{"formula": "4H-silicon carbide", "case": "Rh-on-Si substitution (Rh_Si), 4H polytype, charge -1, spin 1, on the hexagonal site of Si, about Cs symmetry, nucleus: C with 3 Si at 1.83 Å and 1 Rh at 2.08 Å, 2.08 Å from the atom with the most spin", "xc": "HSE06", "remark": "the ground state is unsure", "¹³C hyperfine tensor eigenvalue with the smallest absolute value [MHz]": 11.0, "middle principal component of the carbon-13 HFC tensor (ordered by magnitude) [MHz]": 13.3, "¹³C hyperfine principal value A_zz (largest in magnitude) [MHz]": 32.2, "core-polarization correction to the ¹³C Fermi-contact hyperfine coupling [MHz]": -7.63}
{"formula": "diamond (carbon)", "case": "Fe on a lattice site (Fe_C), charge +1, spin 1/2, about D2d symmetry, nucleus: C with 4 C at 1.53 to 1.54 Å, 3.91 Å from the atom with the most spin, mean of 8 alike", "xc": "HSE06", "¹³C hyperfine tensor eigenvalue with the smallest absolute value [MHz]": -2.01, "middle principal component of the carbon-13 HFC tensor (ordered by magnitude) [MHz]": -2.08, "¹³C hyperfine principal value A_zz (largest in magnitude) [MHz]": -3.05, "core-polarization correction to the ¹³C Fermi-contact hyperfine coupling [MHz]": 0.63}